Calculated properties

formula & symmetry & case & method & remark & result \\
\hline
ZrIr6Al & P4/mmm & +2% uniaxial strain along [001] & M06-SX & - & near-Fermi-level density of states (DOS, window half-width ≈ 0.2 eV) 0.354 states/eV per atom \\
tetragonal Ni$_5$Pt$_3$ & #123 & - & PBEsol & doubtful & magnetocrystalline anisotropy energy (MAE, easy axis positive) 0.366 meV/atom; MCA energy density (+ easy axis, − easy plane) 4.784 MJ/m³ \\
tetragonal CdInPt & #129 & - & r2SCAN & - & volume per atom 21.8 Å^3/atom \\
W3ZrS7Te & P3m1 & +1.6% biaxial strain in the (0001) plane & rev-vdW-DF2 & - & theoretical band gap 0.00 eV \\
CuNiO2 & C2/c & - & PBEsol & - & volume per atom 10.1 Å^3/atom \\
orthorhombic AcBa$_2$Cl$_2$LaO$_4$ & #38 & - & B3LYP & - & onset of the high-absorption region (α ≥ 10/μm) 6.170 eV; spectral reflectance at 589 nm 9.237 %; real part of the complex refractive index at 589 nm 1.873; extinction coefficient at 589 nm 0.000; real part of the complex refractive index at 193 nm 2.409; extinction coefficient at 193 nm 0.235 \\
hexagonal Ba$_2$I$_6$Sr & #189 & - & r2SCAN & - & VRH shear modulus G 10.83 GPa; Young's modulus (Voigt–Reuss–Hill average) 28.42 GPa; single-crystal elastic constant C11 39.27 GPa; single-crystal elastic constant C12 21.92 GPa; single-crystal elastic constant C13 18.27 GPa \\
ZrMn6GaPb5 & P-6m2 & - & HSE06 & not the ground state & near-Fermi-level density of states (DOS, window half-width ≈ 0.4 eV) 0.383 states/eV per atom; spin polarization near E$_F$ -18.56 %; max. atomic spin moment m$_s$ 4.310 μB \\
MgY2HfO6 & R-3 & - & HSE06 & - & average electron effective mass 0.60 mₑ \\
trigonal IrOSr$_6$ & #162 & - & HSE06 & - & theoretical band gap 0.00 eV \\
monoclinic Ag$_7$Pt$_3$ & #12 & (001) biaxial strain, ε = +1.5% & r2SCAN & - & theoretical band gap 0.00 eV \\
AgAu2Sb & P4/mmm & on the lattice of InAu2Sb & PBEsol & - & mean nearest-neighbour (NN) spacing 2.812 Å; average distance from the Ag site to its 6 nearest neighbors 2.819 Å \\
GdBi2O4Cl & P4/mmm & -3% biaxial strain in the (001) plane & HSE06 & - & max. atomic spin moment m$_s$ 6.890 μB; E$_{strained}$ − E$_{unstrained}$ 24.84 meV/atom; mean in-plane normal stress in the tension-positive convention -8.053 GPa \\
cubic Ru$_2$VZn & #225 & - & MACE-MPA-0 (machine-learned potential) & - & volume per atom 13.7 Å^3/atom \\
tetragonal Au$_{12}$Mg$_3$W & #123 & - & TM & - & near-Fermi-level density of states (DOS, window half-width ≈ 0.4 eV) 0.580 states/eV per atom \\
rhombohedral Hf$_4$N$_3$ & #166 & - & SCAN & - & near-Fermi-level density of states (DOS, window half-width ≈ 0.2 eV) 0.326 states/eV per atom \\
triclinic ordered ZnGeP$_{0.5}$As$_{1.5}$ & #1 & P1-ordered & r2SCAN & - & energy per atom referenced to the C2 atomic arrangement 42.21 meV/atom \\
orthorhombic B$_3$InN$_2$P$_2$ & #25 & (010) biaxial strain, ε = +3% & LDA & doubtful: the gap is so narrow that the bands may be crossed or inverted & theoretical band gap 0.10 eV \\
orthorhombic Hg$_2$MgSSe$_2$ & #36 & - & PBEsol & - & m$_h$* (harmonic average over directions) 0.137 mₑ; VRH shear modulus G 14.59 GPa; Young's modulus (Voigt–Reuss–Hill average) 40.06 GPa; Poisson's ratio (Hill) 0.373; isotropic aggregate V$_P$ 3.357 km s⁻¹ \\
cubic HfTa & #221 & (001) biaxial strain, ε = -2.25% & HSE06 & - & volume per atom 20.4 Å^3/atom \\
monoclinic In$_2$NbO$_8$Sb & #3 & - & HSE06 & - & theoretical E$_g$ (direct) 4.262 eV \\
orthorhombic ordered Hg$_{0.2}$Zn$_{0.8}$S$_{0.6}$Se$_{0.4}$ & #44 & +2.4% (100) biaxial strain, out-of-plane dimension fixed & PBEsol & - & E$_{strained}$ − E$_{unstrained}$ 11.28 meV/atom; mean in-plane normal stress in the tension-positive convention 3.487 GPa \\
orthorhombic CGeSiSn & #24 & uniaxial [010] strain of +1% & mBJ & - & theoretical band gap 0.95 eV \\
tetragonal Lu$_3$PtRh$_2$ & #123 & - & LDA & - & volume per atom 18.1 Å^3/atom \\
monoclinic Ge$_2$Mn$_5$ & #15 & - & r2SCAN & - & volume per atom 14.8 Å^3/atom \\
double perovskite CoFeLa$_2$O$_6$ & #148 & - & PBEsol+DMFT & - & highest long-lived on-site d-electron moment in the paramagnetic (PM) phase 4.493 μB; largest instantaneous d-shell moment m$_{inst}$ 4.553 μB \\
In3Al2PSb4 & C2 & +3% biaxial strain in the (001) plane, other dimensions held & r2SCAN & - & theoretical band gap 0.39 eV \\
orthorhombic IrMo$_3$PtRu & #38 & uniaxial [001] strain of +1.2% & PET-OMat-S (machine-learned potential) & - & volume per atom 15.1 Å^3/atom \\
V2Cr2Al5 & Immm & - & rVV10 & - & volume per atom 14.1 Å^3/atom \\
monoclinic ReSSe & #8 & - & r2SCAN+D3(BJ) & - & near-Fermi-level density of states (DOS, window half-width ≈ 0.2 eV) 0.357 states/eV per atom \\
PdIn3Bi3 & I4mm & - & SCAN & doubtful: it includes the strain energy of another functional's geometry & formation energy from the elements -0.01 eV/atom \\
monoclinic Pb$_2$SSnTe$_2$ & #12 & Immm-ordered & HSE12 & doubtful: it includes the strain energy of another functional's geometry & energy per atom referenced to the Imm2 atomic arrangement 13.09 meV/atom \\